When Rh_Sc⁰ in ScRhNiZn (No. 216) (32-atom cell, from the pure elements) is calculated with DFT-PBEsol, the formation energy E_f is 2.10 eV.

When V_P⁰ (site 4 of 5) in In₃Al₃P₅As (No. 1) (24-atom cell, from the pure elements) is calculated with DFT (r2SCAN), the formation energy E_f is 3.48 eV.

We ran hybrid DFT (HSE06) on a neutral Te vacancy (site 3 of 8) in Mo2RuTe4 (P1) (28-atom cell) and found that its calculated width of the largest electronic gap close to E_F is 0.466 eV and its calculated E_LUMO − E_HOMO is 0.466 eV.

We ran hybrid DFT (HSE06) on a (100)-oriented Sr₂Pd₄As₃ surface (No. 119) (6.4 Å film) (remark: doubtful: it includes the strain energy of another functional's geometry) and found that its E_surf is 1.03 J/m^2.

We ran RPA@r2SCAN on TiAuCu₂ (No. 225) and found that its formation energy from the elements is -0.19 eV/atom.

We ran r2SCAN+D3(BJ) on Siᵢ⁰ in RhSi₂ (No. 64) (48-atom cell) and found that its D(E) averaged from about 0.4 eV below to about 0.4 eV above E_F is 0.246 states/eV per atom.

We ran hybrid DFT (HSE06) on a (100)-oriented BaPt₂Ga₂ surface (No. 129) (6.7 Å film) and found that its work function φ is 3.42 eV.

When Pt₃Pd₇ (No. 12) is calculated with DFT (r2SCAN), the cell length a is 14.10 Å, the lattice parameter b is 3.921 Å, the c lattice constant is 5.530 Å, the mass density is 14.74 g/cm³, the nearest-neighbor distance averaged over all atoms is 2.757 Å and the lattice angle β of the conventional cell is 101.4 degrees.

When a (110)-oriented Ir₂CoPt surface (No. 99) (7.6 Å film) is calculated with vdW-DF-C09 (remark: doubtful: it includes the strain energy of another functional's geometry), the E_surf is 3.53 J/m^2.

We ran HISS on MgZn2S3 (Cmc21) and found that its calculated E_g^dir is 4.324 eV.

We ran HSE06+D3 on In₂Se₅ (No. 9) and found that its cell length a is 4.110 Å, its lattice parameter b is 15.73 Å, its c lattice constant is 12.49 Å, its mass density is 5.157 g/cm³, its nearest-neighbor distance averaged over all atoms is 2.487 Å and its lattice angle β of the conventional cell is 95.21 degrees.

We ran hybrid DFT (HSE06) on Cs_Ba in Ba₂CaS₃ (No. 164) (1 in 8) and found that its calculated width of the largest electronic gap close to E_F is 3.096 eV and its calculated E_LUMO − E_HOMO is 0.000 eV.

We ran SG4 on a (010)-oriented Y₂Rh₂Zn surface (No. 15) (8.0 Å film) and found that its work function φ is 3.29 eV.

When W_Zr (next to 6 N) in HfZr₃CN₃ (No. 99) (1 in 12) is calculated with DFT-PBEsol, the substitution energy E_sub is 3.93 eV.

In the lab, bulk CuTeSe (phase not stated) shows a band gap of 0 eV (a metal, no gap). When the (110) surface of CuTeSe (P213) (8.9 Å film) is calculated with HSEsol, the calculated E_g is 0.00 eV.

We ran DFT-PBEsol on a neutral Cs interstitial in Cs2KMoF6 (Fm-3m) (30-atom cell, from the pure elements) and found that its formation energy E_f is 4.14 eV.

We ran DD-r2SCANH on Te_Br (site 2 of 2) in Cs₄HClBr₂ (No. 10) (1 in 8) and found that its calculated E_LUMO − E_HOMO is 3.101 eV, its total spin moment per cell is 1 μ_B and its maximum local spin moment is 0.828 μ_B.

We ran DFT-PBEsol on Zn_Ga in NaCl-type GaTe (1 in 27) (remark: doubtful) and found that its substitution energy E_sub is -0.16 eV.

We ran r2SCAN+D3(BJ) on ZrSnS₂Se₂ (No. 12) and found that its V/N is 24.8 Å3/atom.

When a (110)-oriented CsCl-type RhGa surface (4.2 Å film) is calculated with WC, the D(E) averaged from about 0.2 eV below to about 0.2 eV above E_F is 0.703 states/eV per atom.

We ran DFT (r2SCAN) on V_C⁰ in Sc₆C₂PSe₃ (No. 2) (36-atom cell, from the pure elements) and found that its formation energy E_f is 2.10 eV.

We ran DFT-PBEsol on Zr substituting for Ti in Ti2WGe2 (P4/mbm) (1 in 12) and found that its D(E) averaged from about 0.4 eV below to about 0.4 eV above E_F is 0.440 states/eV per atom.

We ran DFT (r2SCAN) on a neutral Ti-on-Mo antisite (next to 6 Mo and 2 Ti) in TiMo3 (Cmmm) (36-atom cell, Mo-rich) and found that its formation energy E_f is 0.09 eV.

When Zn_Cu in quadruple perovskite NaCu₃V₄O₁₂ (1 in 6) is calculated with hybrid DFT (HSE06), the D(E) averaged from about 0.4 eV below to about 0.4 eV above E_F is 0.174 states/eV per atom.

We ran DFT (r2SCAN) on La₂ZrPd₉ (No. 123) and found that its D(E) averaged from about 0.4 eV below to about 0.4 eV above E_F is 0.209 states/eV per atom.

When a (001)-oriented scheelite-type LiScF₄ surface (12.5 Å film) is calculated with DFT (r2SCAN), the E_vac − E_VBM is 9.70 eV.

When a (110)-oriented film of ThSb (about 11 Å thick, with La for the outermost Th) is calculated with DFT (r2SCAN), the work function φ is 3.60 eV.

When a (110)-oriented Rb₃CrH₆ surface (No. 225) (6.2 Å film) is calculated with r2SCAN+rVV10, the electron affinity χ is 1.04 eV.

We ran DFT (r2SCAN) on a (110)-oriented Mg₃ZrAu₂ surface (No. 26) (12.1 Å film) and found that its D(E) averaged from about 0.2 eV below to about 0.2 eV above E_F is 0.513 states/eV per atom.

We ran DFT (r2SCAN) on W substituting for Cd in chalcopyrite CdSnAs2 (I-42d) (1 in 8) and found that its cell length a is 6.109 Å, its c lattice constant is 12.10 Å, its ⟨d_NN⟩ (dopant site, 4-fold coordination) is 2.427 Å and its relative change in volume per atom is -0.607 %.

We ran DFT-PBEsol on the (001) surface of rock-salt YSb (Fm-3m) (18.4 Å film) and found that its D(E) averaged from about 0.2 eV below to about 0.2 eV above E_F is 0.131 states/eV per atom.

When CaCu2O3 (Pmmn) is calculated with TASK, the D(E) averaged from about 0.4 eV below to about 0.4 eV above E_F is 0.273 states/eV per atom.